HSE06 gives Ag2TeS3 in Cc, #9 (carriers: holes) a smallest eigenvalue of the HSE06 hole effective mass tensor of 0.63 m0, a m_h* in the heaviest direction (HSE06) of 3.21 m0, an assured DOS mass m_d* for holes from HSE06 of 2.07 m0, a N_v*K* for holes (HSE06) of 2.4, an assured N_v*K* for holes (HSE06) of 2.4 and a minimum same-k energy spacing between the topmost valence band and the next near the valence band maximum in HSE06 of 0.12 eV.